Task: estimate the r2SCAN meta-GGA result for the titanium niobium indium carbide TiNb₃In₂C₂ (#156).
Answer: bulk modulus 163 GPa

Task: estimate the r2SCAN meta-GGA result for the Y-Rh-Bi compound YRhBi (#189).
Answer: bulk modulus 105 GPa

Task: estimate the r2SCAN meta-GGA result for the Pr-Pt compound PrPt (#62).
Answer: bulk modulus 98 GPa

Task: estimate the r2SCAN meta-GGA result for GeSi₁₅ (#2).
Answer: bulk modulus 95 GPa

Task: estimate the r2SCAN meta-GGA result for the Sr-Ca-Zn compound Sr₂Ca₂Zn₃ (#166).
Answer: bulk modulus 24 GPa

Task: estimate the r2SCAN meta-GGA result for AuInS2 (R-3m).
Answer: bulk modulus 69 GPa

Task: estimate the r2SCAN meta-GGA result for the silver palladium fluoride AgPdF₄ (#14).
Answer: bulk modulus 61 GPa

Q: What does r2SCAN+rVV10 give for AgCdInSe3 (Cm)?
A: The bulk modulus is 53 GPa.

Q: What does r2SCAN meta-GGA give for the palladium indium antimonide PdInSb (#131)?
A: The bulk modulus is 89 GPa.

Task: estimate the r2SCAN meta-GGA result for the Ni-Au-Zn compound Ni₃Au₂Zn₄ (#12).
Answer: bulk modulus 159 GPa

Task: estimate the r2SCAN+rVV10 result for Ca₂GeS₄ (#70).
Answer: bulk modulus 51 GPa

Task: estimate the r2SCAN+U result for NiP4O12 (C2/c).
Answer: bulk modulus 39 GPa

Task: estimate the r2SCAN meta-GGA result for Ca4In3Ge (Pmm2).
Answer: bulk modulus 38 GPa

Task: estimate the r2SCAN+U result for the barium cobalt niobium oxide Ba₂CoNbO₆ (#139).
Answer: bulk modulus 147 GPa

Task: estimate the r2SCAN meta-GGA result for Pd5Te (C2/m).
Answer: bulk modulus 146 GPa

Q: What does r2SCAN meta-GGA give for ternary skutterudite Ge₃Ir₂Se₃?
A: The bulk modulus is 120 GPa.

Task: estimate the r2SCAN meta-GGA result for the lithium osmium hydride Li₄OsH₆ (#167).
Answer: bulk modulus 19 GPa

Q: What does r2SCAN meta-GGA give for Zr5CoRu4 (P4/mmm)?
A: The bulk modulus is 178 GPa.

Task: estimate the r2SCAN+rVV10 result for Cd₂(C₄O₄)(OH)₂ (#61).
Answer: bulk modulus 58 GPa

Task: estimate the r2SCAN meta-GGA result for the Sc-Zn-Ga compound Sc₂ZnGa (#225).
Answer: bulk modulus 85 GPa

Task: estimate the r2SCAN+rVV10 result for Hg₃SeS₂ (#36).
Answer: bulk modulus 58 GPa

Task: estimate the r2SCAN meta-GGA result for Pd2Au2Al (I4/mmm).
Answer: bulk modulus 163 GPa

Q: What does r2SCAN meta-GGA give for ScPd (Pm-3m)?
A: The bulk modulus is 122 GPa.

Q: What does r2SCAN meta-GGA give for HfEuSi₂O₇ (#5)?
A: The bulk modulus is 145 GPa.

Task: estimate the r2SCAN meta-GGA result for the indium hafnium niobium oxide InHfNbO₆ (#163).
Answer: bulk modulus 177 GPa

Q: What does r2SCAN meta-GGA give for the Sr-Ga-Al compound Sr₃Ga₈Al₃ (#71)?
A: The bulk modulus is 55 GPa.

Task: estimate the r2SCAN meta-GGA result for the plutonium osmium boride PuOsB₄ (#65).
Answer: bulk modulus 244 GPa

Task: estimate the r2SCAN+rVV10 result for Cu2SiTe3 (Imm2).
Answer: bulk modulus 62 GPa

Task: estimate the r2SCAN meta-GGA result for the La-Ir-Cu-Ga compound LaIrCuGa₂ (#129).
Answer: bulk modulus 107 GPa

Q: What does r2SCAN meta-GGA give for Cu₂SrGeP (#107)?
A: The bulk modulus is 86 GPa.

Q: What does r2SCAN meta-GGA give for the W-Ru-Pt compound WRuPt₄ (#12)?
A: The bulk modulus is 297 GPa.

Q: What does r2SCAN+rVV10 give for the thallium samarium selenide TlSmSe₂ (#166)?
A: The bulk modulus is 44 GPa.